Calculated properties

tetragonal P42/nmc phase of ZrO2 with La (6.25% of cation sites) and Ti (3.12% of cation sites), charge-balanced by vacancies on 1.56% of the O sublattice, stress-free, Zr29La2TiO63 SQS supercell, one configuration / LDA (remark: the same calculation in r2SCAN+rVV10 missed its lab check) / mean static dielectric constant at fixed strain 39.6 / smallest principal value of εr^S (static) 25.1 / intermediate principal clamped static permittivity ε^S 42.6 / ε_max^S (static, largest principal value) 51.0
sublimation 1/2 Zr2(C8H13O3)2(OiPr)6(s) → ZrC17H34O6(g) (C8H13O3 has SMILES CC([O-])=CC(=O)OC(C)(C)C), molecular crystal in the P-1 structure, primitive cell of 2 formula units / r2SCAN-D4//rev-vdW-DF2 (remark: the same calculation in rev-vdW-DF2 missed its lab check on differences between like compounds) / static-lattice sublimation energy 166.8 kJ mol⁻¹ / sublimation enthalpy ΔH_sub at 298 K 162.7 kJ mol⁻¹
a-InGaZnO (In:Ga:Zn = 2:1:2), O atom (bonded to 2 In and 1 Ga; 2.59 Å from the defect) at interstitial H (charge -1; as a hydroxyl; nearest metals Zn at 2.6 Å, In at 2.7 Å, In at 2.7 Å, In at 2.8 Å and Zn at 3.0 Å) / HSE06 on r2SCAN geometries (remark: such values missed their lab check; a learned potential made the glass; metals trap two of the electrons, and in HSE06 such forms are almost never as stable as charge +1; includes a lasting rearrangement of the glass) / nuclear quadrupole coupling constant C_Q of ¹⁷O 5.44 MHz
surface reaction AlH2(N(CH3)2)(ads) → AlH2(ads) + N(CH3)2(ads) on W(110) / optB88-vdW//rev-vdW-DF2 (remark: the same calculation in rev-vdW-DF2 missed its lab check) / Ea from the adsorbed reactant 0.47 eV / transition-state energy referenced to the vapour-phase reactant -2.83 eV
gaseous InMe2(Me-amd), Me-amd: N,N'-dimethylacetamidinato / PBE0-D3(BJ) / In-C bond distance, center to ligand 2.154 Å / closest In-N separation between the central atom and its ligands 2.226 Å / d_max(In-N), center to ligand 2.229 Å / q_IAO of the central In 1.01 e / net atomic charge of the central indium atom by Bader partitioning 1.41 e
Σ37 (610)[001] symmetric tilt grain boundary in fcc Al / PBEsol (remark: the same calculation in r2SCAN missed its lab check) / grain boundary formation energy 0.561 J/m2
gas-phase reaction SeMe(iBu) → SeMe + iBu / r2SCAN-D4//PBE0-D3(BJ) / bond dissociation enthalpy at 298 K 238.5 kJ mol⁻¹
bare NiSi(010), in the setting Pnma, whose b is the shortest axis, O atom (bonded to S, and to Si of the surface) of intact adsorbed SOCl2, coverage 0.89 per nm² / PBEsol ΔSCF on r2SCAN+rVV10 geometries (remark: not checked against measurements; the thin slab distorts; the surface is metastable, as it has a lower form; at best metastable, as a reacted form is lower) / ΔEB(O 1s) relative to S-bonded O in SOCl2 gas with the surface's pre-adsorption work function added -2.23 eV